1. WMo₃S₈ (space group P6̄m2, hexagonal), absolute temperature 600 K: r²SCAN+rVV10 median v_g (heat carriers, lowest-κ direction) 1.6 km/s, median lifetime of phonons carrying heat along the worst-conducting direction 50 ps